DFT results

Ru2 V5 (C2/m) / BLYP / near-Fermi-level density of states (DOS, window half-width ≈ 0.2 eV) 0.679 states/eV per atom